Relaxed structures from a DFT study of a regular Si-O bond near the interface of SiO2 on the polar faces of Al0.25Ga0.75N

They can include metastable forms and reference structures, such as a clean host or a free molecule. Learned potentials proposed many of the starting structures, and made any amorphous part.

A reaction's end (Al20Ga59H8N75O73Si33), relaxed in r2SCAN:
268
Lattice="11.4786 0 0 -0.4415 11.4701 0 0.8757 -0.6175 24.9292" pbc="T T T"
N 2.287 8.834 0.444
N 8.484 7.169 0.488
N 4.615 11.055 0.584
N 9.393 4.149 0.684
N 6.231 4.888 0.743
N 3.279 5.716 0.733
N 0.147 6.442 0.707
N 5.412 7.924 0.685
N 1.024 3.389 0.849
N 10.745 9.559 0.844
N 7.777 10.317 0.838
N 1.869 0.409 0.864
N 10.365 1.126 0.928
N 7.216 1.897 0.865
N 4.123 2.692 0.952
Ga 10.28 7.708 1.234
Ga 4.084 9.293 1.214
Ga 6.784 0.077 1.347
Ga 3.736 0.843 1.305
Ga 11.144 4.694 1.34
Ga 8.02 5.399 1.252
Ga 1.906 7.03 1.272
Ga 7.21 8.508 1.305
Al 1.043 10.061 1.282
Ga 9.004 2.385 1.405
Ga 2.775 3.969 1.431
Al 5.01 6.167 1.378
Al 9.476 10.849 1.436
Al 0.584 1.651 1.457
Ga 5.901 3.165 1.497
N 8.028 5.447 3.242
N 10.267 7.72 3.213
N 4.1 9.223 3.219
N 1.095 9.981 3.199
N 6.769 0.085 3.299
N 3.72 0.852 3.281
N 0.62 1.642 3.321
N 8.968 2.402 3.349
N 11.163 4.688 3.285
N 5 6.216 3.279
N 1.964 7.012 3.259
N 7.153 8.482 3.255
N 9.438 10.792 3.309
N 5.904 3.203 3.41
N 2.801 3.995 3.364
Ga 1.944 0.327 3.876
Ga 10.319 1.121 3.93
Ga 4.116 2.65 3.944
Ga 1.024 3.433 3.948
Ga 9.385 4.208 3.924
Al 6.314 4.973 3.92
Al 3.256 5.747 3.908
Ga 0.156 6.48 3.875
Ga 8.508 7.22 3.892
Al 5.418 7.986 3.865
Al 2.376 8.759 3.882
Ga 10.776 9.5 3.863
Ga 7.655 10.271 3.915
Ga 4.567 11.018 3.915
Ga 7.204 1.87 3.966
N 1.935 0.339 5.822
N 6.322 4.973 5.817
N 3.229 5.756 5.812
N 8.52 7.245 5.847
N 5.411 8.026 5.778
N 2.401 8.739 5.81
N 10.772 9.512 5.811
N 10.316 1.111 5.865
N 7.188 1.837 5.902
N 4.111 2.648 5.885
N 0.991 3.444 5.879
N 9.438 4.214 5.872
N 0.182 6.451 5.851
N 7.62 10.308 5.873
N 4.596 11.007 5.883
Al 1.924 6.983 6.421
Ga 9.428 10.779 6.448
Al 6.762 0.086 6.483
Ga 3.697 0.84 6.478
Ga 0.614 1.621 6.472
Ga 8.978 2.397 6.456
Ga 5.895 3.186 6.488
Ga 2.778 3.959 6.455
Al 11.18 4.697 6.454
Ga 8.077 5.463 6.517
Ga 5.008 6.247 6.503
Ga 10.3 7.743 6.458
Ga 7.172 8.505 6.496
Al 4.138 9.254 6.451
Ga 1.054 10.031 6.455
N 11.183 4.668 8.339
N 1.929 6.961 8.324
N 6.761 0.106 8.38
N 3.673 0.885 8.434
N 0.65 1.576 8.416
N 8.977 2.384 8.376
N 5.865 3.226 8.444
N 2.811 3.918 8.392
N 10.277 7.771 8.407
N 4.178 9.231 8.367
N 1.067 10.093 8.422
N 9.439 10.767 8.385
N 8.036 5.443 8.47
N 5.06 6.245 8.5
N 7.133 8.48 8.463
Al 4.117 2.675 8.943
Ga 0.119 6.464 8.942
Ga 2.38 8.758 8.92
Al 1.958 0.368 9.047
Ga 10.309 1.102 8.973
Ga 7.208 1.908 9.024
Ga 1.032 3.391 9.036
Ga 9.417 4.165 9.02
Ga 3.274 5.684 9.034
Ga 7.659 10.281 9.003
Ga 4.561 11.042 9.028
Al 6.321 4.95 9.135
Ga 8.515 7.24 9.105
Ga 10.778 9.537 9.075
Al 5.422 8.007 9.152
N 4.088 2.726 10.781
N 10.303 1.118 10.878
N 9.436 4.102 10.932
N 0.155 6.488 10.866
N 2.362 8.686 10.858
N 7.695 10.289 10.922
N 1.993 0.388 10.998
N 7.258 1.913 10.976
N 0.996 3.307 10.983
N 3.204 5.72 11.023
N 8.538 7.242 11.047
N 4.535 11.022 11.019
N 6.319 4.93 11.098
N 5.345 8.078 11.147
N 10.829 9.577 11.075
Al 1.876 6.952 11.192
Ga 6.796 0.112 11.525
Ga 3.805 0.999 11.505
Ga 11.202 4.671 11.519
Ga 9.435 10.83 11.536
Al 0.553 1.538 11.56
Al 9.024 2.367 11.559
Ga 5.824 3.081 11.581
Ga 1.179 10.051 11.574
Ga 2.75 3.889 11.658
Ga 8.165 5.406 11.665
Ga 10.333 7.739 11.743
Ga 7.22 8.538 11.688
Al 3.945 9.335 11.663
Ga 4.978 6.213 11.801
O 5.084 1.977 13.035
O 2.686 9.75 13.112
O 11.719 0.948 13.177
H 2.8 3.777 13.177
O 6.95 -0.069 13.296
O 9.314 2.128 13.252
O 11.405 5.138 13.258
H 10.542 7.856 13.257
O 8.708 5.257 13.379
O 7.53 8.908 13.458
O 4.998 6.031 13.628
O 9.094 11.03 13.74
Si 10.303 1.075 13.958
Si 7.509 10.403 14.043
Si 10.1 5.236 14.187
Si 5.225 2.273 14.644
O 3.29 7.699 14.617
Si 3.017 9.281 14.684
O 6.404 3.414 14.763
O 4.404 10.051 14.918
Si 4.153 6.358 14.961
O 3.754 2.72 15.149
O 10.173 3.999 15.22
O 3.008 5.233 15.248
O 10.116 6.552 15.171
O 10.639 1.452 15.492
O 5.633 1.021 15.57
O 6.934 10.472 15.567
O 1.173 3.229 15.67
Si 2.704 3.747 15.821
O 1.898 9.544 15.822
O 7.774 5.588 15.892
Si 5.389 10.919 15.862
Si 11.087 2.947 16.002
Si 7.142 4.073 16.06
O 5.06 6.586 16.328
Si 8.966 6.673 16.282
O 8.649 8.271 16.51
O 8.154 3.005 16.734
O 10.931 9.663 16.651
O 5.94 4.269 17.137
Si 0.978 9.393 17.167
O 2.979 3.779 17.392
Si 9.48 9.396 17.351
O 4.902 10.57 17.355
O 10.649 3.052 17.57
O 8.62 10.747 17.632
Si 5.602 5.766 17.657
O 9.487 6.195 17.741
O 1.077 7.933 17.912
Si 9.093 2.964 18.067
O 1.452 10.534 18.24
O 6.933 6.28 18.482
Si 3.139 4.612 18.746
O 4.397 5.64 18.718
O 9.88 8.909 18.85
Si 5.382 -0.453 18.909
O 8.896 1.593 18.878
Si 8.446 5.787 18.916
Si 8.483 0.043 18.964
O 8.616 4.174 19.049
O 1.835 5.542 18.973
O 4.492 0.894 19.113
O 6.908 -0.058 19.176
Si 1.386 7.066 19.276
Si 1.695 -0.369 19.762
O 3.408 3.439 19.814
O 4.46 9.729 19.793
O 2.102 1.185 19.957
O 2.608 7.82 20.016
Si 3.588 1.857 20.076
Si 9.962 9.838 20.187
O 11.2 10.867 20.179
O 8.909 6.499 20.286
O 11.581 6.883 20.271
O 8.666 10.783 20.273
H 6.886 3.735 20.697
Si 3.277 9.112 20.722
O 2.159 10.279 20.818
H 6.219 3.929 20.968
Si 10.193 7.122 21.058
O 10.056 8.716 21.326
O 4.332 1.884 21.505
O 5.78 -0.269 22.08
O 3.643 8.658 22.245
Si 5.246 1.149 22.592
O 10.104 6.452 22.565
O 1.544 7.312 23.237
O 6.146 8.626 23.155
O 5.319 4.144 23.274
O 11.474 4.27 23.283
O 6.452 1.918 23.366
O 10.194 1.907 23.378
O 8.775 4.096 23.378
O 2.739 4.702 23.35
O 7.395 6.243 23.393
O 1.545 0.878 23.494
O 4.681 6.589 23.534
Si 2.689 8.379 23.549
Ga 6.014 10.364 23.522
O 8.2 -0.571 23.56
O 8.731 8.321 23.563
O 10.336 10.343 23.612
O 4.129 0.645 23.737
Ga 7.013 3.703 23.717
Ga 1.176 5.574 23.681
Si 8.952 6.735 23.675
O 1.994 9.862 23.667
Si 10.203 3.453 23.795
Si 6.146 7.225 23.836
Ga 11.279 0.586 23.876
Si 4.188 5.066 23.864
Si 2.712 -0.058 24.032
Si 8.863 9.849 23.994
H 8.054 1.252 24.768
H 1.93 2.762 24.753
H 11.567 9.034 24.751
H 5.086 2.124 24.868

A reaction's end (Al20Ga59H8N75O73Si33), relaxed in r2SCAN:
268
Lattice="11.4786 0 0 -0.4415 11.4701 0 0.8757 -0.6175 24.9292" pbc="T T T"
N 8.61 7.2 0.535
N 5.437 7.842 0.493
N 2.326 8.769 0.596
N 9.434 4.108 0.655
N 6.309 4.865 0.746
N 0.205 6.38 0.732
N 4.656 11.142 0.72
N 1.059 3.326 0.848
N 3.302 5.682 0.754
N 7.777 10.281 0.84
N 1.913 0.345 0.87
N 10.4 1.061 0.922
N 7.266 1.875 0.864
N 10.811 9.529 0.852
N 4.162 2.679 0.983
Ga 4.113 9.297 1.169
Ga 11.184 4.643 1.346
Ga 8.099 5.387 1.251
Al 5.055 6.144 1.321
Ga 1.941 7.013 1.343
Ga 10.379 7.682 1.279
Ga 7.208 8.46 1.259
Al 1.109 10 1.324
Ga 6.831 0.075 1.421
Ga 3.741 0.849 1.4
Ga 9.06 2.35 1.399
Ga 2.8 3.938 1.449
Al 9.506 10.787 1.427
Al 0.624 1.584 1.451
Ga 5.95 3.145 1.507
N 8.076 5.422 3.235
N 5.04 6.197 3.245
N 10.321 7.693 3.246
N 7.175 8.446 3.224
N 4.154 9.201 3.22
N 1.128 9.962 3.245
N 6.817 0.07 3.348
N 3.74 0.839 3.347
N 0.65 1.608 3.32
N 9.008 2.374 3.344
N 11.199 4.652 3.292
N 1.998 6.975 3.314
N 9.468 10.751 3.305
N 5.943 3.183 3.417
N 2.833 3.969 3.378
Ga 1.964 0.3 3.914
Ga 10.349 1.084 3.931
Ga 9.424 4.178 3.931
Al 6.353 4.96 3.91
Al 3.299 5.721 3.917
Ga 0.195 6.441 3.905
Ga 8.545 7.2 3.884
Al 5.45 7.961 3.863
Al 2.423 8.736 3.89
Ga 10.816 9.476 3.888
Ga 7.691 10.231 3.922
Ga 4.603 10.99 3.929
Ga 7.248 1.858 3.988
Ga 4.153 2.638 3.972
Ga 1.055 3.397 3.958
N 6.354 4.956 5.811
N 3.268 5.731 5.821
N 8.549 7.225 5.843
N 5.444 8.002 5.78
N 2.436 8.718 5.824
N 10.8 9.491 5.832
N 1.959 0.322 5.853
N 10.342 1.087 5.869
N 7.22 1.823 5.919
N 4.144 2.634 5.907
N 1.019 3.419 5.89
N 9.468 4.191 5.879
N 0.211 6.423 5.874
N 7.65 10.281 5.88
N 4.626 10.987 5.898
Al 1.957 6.96 6.426
Al 6.793 0.065 6.488
Ga 3.726 0.821 6.49
Ga 0.636 1.601 6.491
Ga 9.011 2.377 6.469
Ga 5.927 3.174 6.5
Ga 2.805 3.939 6.469
Al 11.208 4.671 6.47
Ga 8.107 5.444 6.52
Ga 5.042 6.225 6.51
Ga 10.327 7.719 6.468
Ga 7.202 8.48 6.503
Al 4.171 9.232 6.457
Ga 1.084 10.007 6.468
Ga 9.456 10.757 6.461
N 1.953 6.939 8.33
N 6.786 0.089 8.386
N 3.694 0.868 8.447
N 0.669 1.561 8.434
N 9.003 2.369 8.388
N 2.829 3.901 8.405
N 11.204 4.646 8.354
N 10.299 7.751 8.416
N 4.205 9.212 8.371
N 1.089 10.074 8.432
N 9.462 10.751 8.398
N 5.889 3.214 8.455
N 8.058 5.426 8.477
N 5.086 6.228 8.506
N 7.158 8.462 8.469
Al 4.138 2.66 8.948
Ga 0.141 6.444 8.95
Ga 2.405 8.739 8.915
Ga 10.33 1.085 8.989
Ga 7.231 1.893 9.029
Ga 9.438 4.15 9.037
Ga 3.299 5.667 9.041
Ga 7.682 10.263 9.009
Ga 4.585 11.023 9.028
Al 1.976 0.349 9.056
Ga 1.052 3.374 9.058
Al 6.343 4.937 9.148
Ga 8.539 7.222 9.114
Ga 10.801 9.518 9.085
Al 5.447 7.99 9.157
N 4.103 2.713 10.787
N 2.382 8.668 10.846
N 10.317 1.105 10.893
N 0.172 6.473 10.876
N 7.713 10.276 10.928
N 2.002 0.371 11.008
N 7.274 1.903 10.977
N 1.009 3.295 11.007
N 9.449 4.092 10.951
N 3.225 5.707 11.029
N 4.549 11.007 11.021
N 6.33 4.924 11.114
N 8.556 7.23 11.055
N 5.363 8.066 11.147
N 10.847 9.562 11.086
Al 1.895 6.938 11.184
Ga 6.811 0.102 11.521
Ga 3.813 0.982 11.487
Ga 11.215 4.662 11.545
Ga 9.452 10.816 11.545
Al 0.565 1.522 11.581
Al 9.036 2.355 11.57
Ga 5.841 3.072 11.586
Ga 1.199 10.027 11.583
Ga 2.769 3.879 11.667
Ga 8.177 5.398 11.679
Ga 7.237 8.525 11.692
Al 3.96 9.316 11.652
Ga 4.99 6.21 11.82
Ga 10.35 7.725 11.754
O 5.119 2.006 13.044
O 2.663 9.71 13.088
O 11.718 0.932 13.197
H 2.824 3.788 13.186
O 6.944 -0.079 13.291
O 9.318 2.121 13.264
O 11.387 5.158 13.28
H 10.55 7.848 13.268
O 8.691 5.273 13.402
O 7.535 8.899 13.461
O 4.978 6.106 13.655
O 9.085 11.027 13.769
Si 10.301 1.069 13.979
Si 7.498 10.394 14.045
Si 10.082 5.255 14.211
Si 5.229 2.314 14.648
O 3.284 7.747 14.739
Si 2.967 9.319 14.685
O 6.379 3.476 14.8
O 4.321 10.152 14.895
Si 4.147 6.391 15.009
O 3.74 2.725 15.132
O 10.156 4.009 15.233
O 10.089 6.563 15.208
O 3.005 5.25 15.253
O 10.638 1.466 15.51
O 5.672 1.072 15.568
O 6.88 10.447 15.553
O 1.164 3.253 15.678
O 1.779 9.623 15.739
Si 2.701 3.759 15.812
Si 5.356 10.961 15.836
O 7.749 5.602 15.936
Si 11.079 2.965 16.014
Si 7.125 4.089 16.11
Si 8.932 6.689 16.315
O 5.053 6.572 16.385
O 8.565 8.278 16.509
O 10.785 9.754 16.563
O 8.149 3.018 16.76
Si 0.829 9.438 17.058
O 5.945 4.269 17.213
Si 9.37 9.444 17.314
O 4.848 10.634 17.326
O 3.01 3.77 17.379
O 10.646 3.084 17.584
O 8.489 10.777 17.615
Si 5.581 5.76 17.728
O 0.868 7.931 17.705
O 9.449 6.237 17.786
Si 9.093 2.986 18.091
O 1.3 10.528 18.184
O 6.907 6.282 18.573
Si 3.061 4.64 18.718
O 1.746 5.586 18.81
O 4.354 5.624 18.767
O 9.806 8.959 18.804
Si 5.298 -0.331 18.859
Si 8.391 0.096 18.949
O 8.921 1.609 18.896
O 4.385 1.006 19.043
Si 8.437 5.797 18.974
O 6.811 0.115 19.137
O 8.604 4.184 19.083
Si 1.303 7.123 19.066
O 2.587 7.933 19.588
Si 1.568 -0.375 19.711
O 3.204 3.483 19.831
O 4.391 9.869 19.758
O 1.987 1.174 19.905
Si 3.439 1.897 20.032
Si 9.85 9.878 20.148
O 11.067 10.927 20.147
O 11.598 7.018 20.195
O 8.519 10.77 20.246
O 8.955 6.477 20.353
Si 3.178 9.104 20.529
O 2.021 10.226 20.734
Si 10.243 7.188 21.052
O 9.951 8.764 21.295
O 4.171 1.895 21.474
H 6.895 7.692 21.788
O 3.543 8.412 21.916
O 5.845 -0.133 22.083
O 6.495 6.967 22.276
Si 5.141 1.221 22.543
O 10.309 6.626 22.607
O 6.211 2.145 23.33
O 8.785 3.838 23.27
O 11.46 4.274 23.255
O 5.595 4.76 23.342
O 1.632 7.231 23.296
O 1.588 0.611 23.437
O 10.342 1.815 23.366
O 2.788 4.517 23.387
H 8.022 5.886 23.504
Si 2.955 8.152 23.459
O 7.697 10.813 23.524
O 4.228 6.76 23.613
O 8.489 8.249 23.562
O 5.31 8.894 23.637
O 2.373 9.709 23.645
O 10.283 10.217 23.62
O 4.146 0.649 23.748
Ga 7.047 3.736 23.746
Ga 1.228 5.505 23.694
Si 9.136 6.757 23.728
Si 5.801 7.389 23.673
Ga 5.903 10.584 23.659
Si 10.245 3.362 23.759
Ga 11.334 0.439 23.877
Si 4.154 5.109 23.914
Si 2.809 -0.212 24.032
Si 8.797 9.783 24.003
H 8.128 1.222 24.77
H 1.985 2.722 24.753
H 11.673 8.951 24.756
H 5.116 2.066 24.895

A reaction's end (Al20Ga59H8N75O73Si33), relaxed in HSE06:
268
Lattice="11.4786 0 0 -0.4415 11.4701 0 0.8757 -0.6175 24.9292" pbc="T T T"
N 8.496 7.183 0.495
N 2.305 8.84 0.458
N 4.626 11.069 0.61
N 9.405 4.16 0.696
N 3.297 5.717 0.731
N 0.164 6.447 0.719
N 5.423 7.932 0.707
N 6.241 4.894 0.755
N 1.886 0.417 0.881
N 10.373 1.137 0.942
N 7.226 1.907 0.882
N 1.036 3.395 0.862
N 10.759 9.567 0.855
N 7.785 10.324 0.86
N 4.136 2.696 0.964
Ga 10.296 7.715 1.24
Ga 4.096 9.302 1.228
Ga 3.747 0.851 1.33
Ga 11.156 4.701 1.349
Ga 8.03 5.411 1.256
Ga 1.925 7.035 1.276
Ga 7.222 8.513 1.317
Al 1.057 10.067 1.288
Ga 6.797 0.088 1.367
Ga 9.014 2.397 1.416
Ga 2.79 3.975 1.435
Al 5.021 6.173 1.387
Al 9.49 10.857 1.445
Al 0.594 1.656 1.467
Ga 5.911 3.173 1.51
N 8.037 5.454 3.245
N 10.276 7.724 3.218
N 4.109 9.231 3.228
N 1.106 9.986 3.206
N 6.777 0.092 3.313
N 3.73 0.859 3.298
N 0.63 1.648 3.329
N 11.172 4.695 3.293
N 5.009 6.221 3.286
N 1.975 7.017 3.262
N 7.162 8.487 3.264
N 9.447 10.798 3.317
N 8.977 2.41 3.358
N 5.912 3.209 3.421
N 2.81 4.002 3.368
Ga 1.952 0.331 3.881
Ga 10.327 1.127 3.932
Ga 1.032 3.441 3.95
Ga 9.394 4.215 3.928
Al 6.323 4.98 3.925
Al 3.264 5.754 3.914
Ga 0.167 6.486 3.878
Ga 8.516 7.225 3.897
Al 5.426 7.992 3.869
Al 2.387 8.763 3.887
Ga 10.786 9.504 3.864
Ga 7.663 10.277 3.92
Ga 4.577 11.023 3.925
Ga 7.213 1.877 3.974
Ga 4.125 2.66 3.952
N 1.941 0.343 5.825
N 6.328 4.977 5.819
N 3.236 5.76 5.815
N 8.526 7.25 5.849
N 5.418 8.03 5.78
N 2.407 8.742 5.813
N 10.778 9.515 5.811
N 10.322 1.116 5.866
N 7.194 1.843 5.907
N 4.117 2.653 5.89
N 0.998 3.447 5.879
N 9.443 4.219 5.874
N 0.189 6.456 5.852
N 7.626 10.312 5.876
N 4.601 11.011 5.888
Al 1.93 6.986 6.421
Al 4.146 9.257 6.449
Ga 9.434 10.784 6.446
Al 6.768 0.09 6.483
Ga 3.701 0.844 6.478
Ga 0.619 1.625 6.47
Ga 8.985 2.401 6.455
Ga 5.899 3.191 6.488
Ga 2.783 3.963 6.455
Al 11.186 4.7 6.452
Ga 8.082 5.468 6.516
Ga 5.014 6.252 6.5
Ga 10.306 7.747 6.457
Ga 7.177 8.51 6.495
Ga 1.058 10.035 6.453
N 11.186 4.669 8.335
N 1.933 6.963 8.325
N 6.763 0.109 8.379
N 3.675 0.887 8.432
N 0.652 1.579 8.412
N 8.98 2.387 8.373
N 5.868 3.231 8.442
N 2.813 3.922 8.389
N 10.279 7.773 8.403
N 4.182 9.233 8.362
N 1.069 10.095 8.417
N 9.441 10.768 8.381
N 8.038 5.446 8.467
N 5.064 6.249 8.493
N 7.137 8.483 8.46
Al 4.119 2.679 8.936
Ga 0.119 6.465 8.932
Ga 2.385 8.764 8.909
Al 1.958 0.371 9.039
Ga 10.312 1.103 8.966
Ga 7.211 1.911 9.017
Ga 1.035 3.392 9.03
Ga 9.418 4.167 9.012
Ga 3.281 5.686 9.026
Ga 7.661 10.284 8.996
Ga 4.564 11.042 9.02
Al 6.323 4.954 9.133
Ga 8.516 7.241 9.1
Al 5.425 8.009 9.147
Ga 10.779 9.539 9.069
N 4.088 2.726 10.772
N 2.361 8.69 10.844
N 10.301 1.117 10.867
N 9.436 4.105 10.922
N 0.157 6.488 10.855
N 7.696 10.292 10.913
N 1.993 0.387 10.99
N 7.257 1.915 10.966
N 0.994 3.309 10.975
N 3.205 5.725 11.009
N 8.537 7.243 11.04
N 4.532 11.022 11.009
N 6.316 4.933 11.095
N 5.345 8.079 11.138
N 10.828 9.58 11.068
Al 1.877 6.954 11.161
Ga 6.795 0.113 11.511
Ga 3.802 0.998 11.48
Al 0.549 1.539 11.544
Al 9.025 2.369 11.542
Ga 11.2 4.673 11.513
Ga 9.434 10.832 11.531
Ga 5.823 3.082 11.57
Ga 2.749 3.893 11.642
Ga 1.176 10.049 11.555
Ga 8.164 5.407 11.657
Ga 10.334 7.738 11.73
Ga 7.22 8.543 11.675
Al 3.943 9.333 11.652
Ga 4.974 6.218 11.795
O 5.08 1.995 13.026
O 2.693 9.712 13.108
O 11.715 0.941 13.157
O 9.32 2.133 13.232
H 2.805 3.784 13.165
O 11.388 5.145 13.248
H 10.544 7.85 13.249
O 6.937 -0.071 13.28
O 8.702 5.25 13.371
O 7.529 8.919 13.442
O 4.974 6.062 13.623
O 9.082 11.041 13.714
Si 10.301 1.079 13.937
Si 7.5 10.41 14.025
Si 10.089 5.233 14.181
Si 5.212 2.274 14.636
O 3.277 7.695 14.678
Si 3.005 9.274 14.692
O 6.386 3.414 14.773
O 4.383 10.054 14.927
Si 4.145 6.353 14.972
O 3.74 2.709 15.145
O 10.177 3.997 15.213
O 3.007 5.218 15.239
O 10.095 6.543 15.168
O 10.639 1.452 15.469
O 6.923 10.475 15.547
O 5.623 1.019 15.55
O 1.168 3.223 15.678
Si 2.698 3.74 15.819
O 1.872 9.554 15.814
O 7.76 5.571 15.894
Si 5.382 10.922 15.851
Si 11.081 2.941 15.996
Si 7.132 4.058 16.068
O 5.059 6.551 16.337
Si 8.953 6.649 16.286
O 8.638 8.242 16.527
O 8.152 2.994 16.727
O 10.91 9.647 16.654
O 5.943 4.244 17.155
Si 0.961 9.394 17.161
O 2.978 3.782 17.388
Si 9.464 9.374 17.356
O 4.911 10.585 17.35
O 10.637 3.035 17.561
O 8.59 10.715 17.637
Si 5.601 5.739 17.667
O 9.477 6.154 17.736
O 1.077 7.94 17.915
Si 9.084 2.942 18.062
O 1.425 10.539 18.232
O 6.934 6.247 18.493
Si 3.129 4.605 18.746
O 4.398 5.617 18.728
Si 5.369 -0.437 18.901
O 8.891 1.566 18.859
Si 8.448 5.747 18.917
O 9.871 8.899 18.852
Si 8.466 0.024 18.963
O 1.831 5.544 18.962
O 4.489 0.915 19.094
O 8.598 4.137 19.056
O 6.894 -0.06 19.191
Si 1.388 7.066 19.272
Si 1.674 -0.381 19.759
O 3.372 3.429 19.813
O 4.416 9.764 19.786
O 2.107 1.16 19.973
O 2.622 7.803 20.005
Si 3.582 1.853 20.073
H 6.806 8.121 20.153
Si 9.947 9.832 20.183
O 11.177 10.868 20.171
O 8.935 6.456 20.278
O 11.592 6.893 20.278
O 8.656 10.778 20.272
H 6.763 8.641 20.682
Si 3.258 9.107 20.714
O 2.109 10.237 20.811
Si 10.194 7.117 21.053
O 10.041 8.708 21.318
O 4.348 1.886 21.491
O 5.798 -0.249 22.112
O 3.639 8.662 22.235
Si 5.248 1.167 22.598
O 10.096 6.468 22.567
O 5.364 4.213 23.235
O 6.138 8.653 23.211
O 11.48 4.295 23.299
O 1.57 7.316 23.263
O 10.216 1.928 23.393
O 6.435 1.953 23.377
O 8.785 4.108 23.399
O 2.766 4.708 23.358
O 7.401 6.268 23.411
O 1.553 0.876 23.524
O 8.212 -0.555 23.596
O 4.68 6.622 23.561
O 8.733 8.339 23.58
Si 2.715 8.382 23.559
Ga 6.024 10.393 23.558
O 10.341 10.352 23.645
O 4.13 0.668 23.741
Ga 7.022 3.724 23.733
Ga 1.205 5.576 23.693
Si 8.958 6.754 23.684
O 2.03 9.867 23.691
Si 10.215 3.47 23.808
Ga 11.286 0.596 23.891
Si 4.214 5.085 23.86
Si 6.153 7.242 23.862
Si 8.87 9.861 24.022
Si 2.728 -0.051 24.052
H 8.066 1.256 24.788
H 1.94 2.758 24.768
H 11.58 9.049 24.765
H 5.105 2.111 24.881
